- Cd1 Cu1 S2 Tl1 [P2/c, #13]: PET-MAD-S 1.6 (machine-learned potential) V/N 24.9 Å^3/atom
- Ni3 V2 [Cmcm, #63]: r²SCAN V/N 11.5 Å^3/atom
- Ge1 Zn3 [Immm, #71]: GGA-PBEsol V/N 15.9 Å^3/atom
- Ge2 La4 S1 Se1 [Cmmm, #65], at 2 GPa: HSE V/N 27.9 Å^3/atom